Simulation summary

a-Si3N4 slab terminated by NH2 (4.3 nm⁻²) and NH (4.3 nm⁻²), reaction N-H* + MoOF4 → N-MoOF3* + HF, in-plane cell area 1.16 nm² by r²SCAN+rVV10 (remark: this method missed its lab check on barriers; its edge-sharing tetrahedra may be unusually reactive; one patch of a glass that a learned potential made; the slab has a lower form) -> saddle-point energy relative to the isolated reactants -0.67 eV